| Formula | System | Method | Result |
|---|---|---|---|
| zinc blende GaN co-doped with 8.33% Mg and 8.33% Sn on the cation sites | cell and ions relaxed to zero stress, single Ga₄₀Mg₄Sn₄N₄₈ SQS cell | r²SCAN+rVV10 | effective coordination number of gallium 4.0; average bond length of Ga 1.949 Å; effective coordination number of tin 4.0; average bond length of Sn 2.052 Å; effective coordination number of magnesium 4.0; average bond length of Mg 2.043 Å |
| GaN, layered hexagonal, buckling suppressed by constraint, Lu dopant on 33.3% of cation sites | in-plane lattice fixed to that of wurtzite (0001) at +1% biaxial strain, one Ga₃₂Lu₁₆N₄₈ special quasirandom structure | r²SCAN+rVV10 | effective coordination number of gallium 3.2; average bond length of Ga 1.902 Å; effective coordination number of lutetium 4.3; average bond length of Lu 2.162 Å; effective coordination number of nitrogen 3.1; average bond length of N 1.956 Å |
| GaN, layered hexagonal, buckling suppressed by constraint, cation-site dopants Zn (16.7%) and Hf (16.7%) | in-plane lattice fixed to that of wurtzite (0001) at 0% biaxial strain, one Ga₃₂Zn₈Hf₈N₄₈ special quasirandom structure | r²SCAN+rVV10 | effective coordination number of gallium 3.1; average bond length of Ga 1.867 Å; effective coordination number of zinc 3.1; average bond length of Zn 1.922 Å; effective coordination number of hafnium 4.1; average bond length of Hf 2.038 Å |
| gallium-doped Hf₀.₅Zr₀.₅O₂ in the polar Pca2_1 phase, Ga on 12.5% of cation sites with compensating V_O on 3.12% of O sites | Hf₁₄Zr₁₄Ga₄O₆₂ SQS supercell, one configuration, matched to the polar phase's (001) plane at +2% biaxial strain, own lowest-energy orientation | r²SCAN+rVV10 | effective coordination number of gallium 5.1; average bond length of Ga 1.962 Å; effective coordination number of hafnium 6.2; average bond length of Hf 2.116 Å; effective coordination number of zirconium 6.3; average bond length of Zr 2.135 Å |